DFT results

* monoclinic BaHgPb [C2/m, no. 12]: PW91 density of states within about 0.4 eV of the Fermi level 0.327 states/eV per atom
* rhombohedral SnBiSbTe4 [R3m, no. 160]: rev-vdW-DF2 volume 33.4 Å³/atom
* trigonal Ti3O [P-31c, no. 163], substitutional F on the O site (F_O) (site 1 of 2), 1 in 12: SevenNet-l3i5 (machine-learned potential) substitution energy 1.17 eV
* hexagonal Ti2GaAs3 [P-6m2, no. 187], (11-20) face, 7.2 Å film: PBE surface energy 0.73 J/m2
* monoclinic WMoO4 [Cm, no. 8], atomically thin sheet, 2 layers: PBE+D3(BJ) cleavage energy 0.49 J/m2
* cinnabar (HgS) [P3221, no. 154], (10-10) face, 11.9 Å film: PBEsol electron affinity 4.39 eV
* chalcopyrite MgSnP2, (110) face, 6.3 Å film: HSE06@PBE calculated smallest direct gap 1.317 eV
* orthorhombic Al2AsSb [C222, no. 21], neutral Al vacancy defect (Vac_Al) (site 1 of 2), 24-atom cell, from the pure elements: PBE (remark: doubtful: it includes the strain energy of another functional's geometry) formation energy 2.69 eV
* SnSi2 [I41/amd], (101) surface, 8.0 Å film, hydrogen-capped: AM05 electron affinity 3.53 eV
* rocksalt NaBr, (110) face, 12.5 Å film: PBE ionization potential 5.97 eV
* orthorhombic Ta2O5 [Pmmn, no. 59], (010) face, 6.5 Å film: PBEsol electron affinity 3.79 eV [expt.: Ta2O5 (phase not stated): electron affinity = 3.3 eV]
* monoclinic Hf2ZrTiN4 [C2/m, no. 12]: PBEsol (remark: doubtful: it relaxed to a cell whose proportions differ from the given one's by over 8%) density of states within about 0.4 eV of the Fermi level 0.365 states/eV per atom
* SiO2 [Cc], (010) surface, 8.8 Å film: HSE06@PBE electron affinity 4.41 eV [expt.: SiO2 (phase not stated): electron affinity = 0.9 eV]
* hexagonal SrPtAs [P63/mmc, no. 194], (11-20) face, 8.4 Å film: RPBE work function 3.33 eV
* B1 ScN, neutral Sc vacancy defect (Vac_Sc), 32-atom cell: AM05 density of states within about 0.4 eV of the Fermi level 0.257 states/eV per atom
* W2MoS6, neutral S vacancy defect (Vac_S) (next to 3 W) in a sheet, 27-atom cell: PBEsol electron affinity 4.47 eV